PBEsol+DMFT gives cubic MoSi (Pm-3m, #221) a calculated bandgap of 0.00 eV.

GW (G0W0@r2SCAN) predicts that monoclinic tellurium disulfide (C2, #5) (+3.6% (100) biaxial strain) has a calculated bandgap of 1.55 eV.

DFT-HSE06 predicts that tetragonal BaKOH (P4/nmm, #129) has a calculated bandgap of 2.12 eV.

HSE06+D3(BJ) gives monoclinic SnSiSSe3 (Cm, #8) a calculated bandgap of 1.04 eV.

DFT-HSE06 gives orthorhombic Be4Te3Se (Amm2, #38) a calculated bandgap of 2.58 eV.

RS-DDH predicts that CsRbTe (P42/mmc) has a calculated bandgap of 3.38 eV.

optB88-vdW predicts that AgAlSe2 (R-3m) has a calculated bandgap of 0.75 eV. When AgAlSe2 (chalcopyrite, I-42d) is measured, the band gap is 2.55 eV.

DFT (LDA) gives monoclinic Si2Te3S (C2, #5) a calculated bandgap of 0.68 eV.

HISS predicts that monoclinic Nb2Mg3O8 (C2/m, #12) (-4.5% strain along [001], no Poisson relaxation) has a calculated bandgap of 6.98 eV.

DFT-HSE06 predicts that monoclinic Sc2PSe (C2/m, #12) has a calculated bandgap of 0.00 eV.

DFT-HSE06 predicts that tetragonal GaNaGeO4 (I-4, #82) has a calculated bandgap of 5.22 eV.

DD-RSH-CAM predicts that rhombohedral Bi2BaTe4 (R-3m, #166) has a calculated bandgap of 1.00 eV.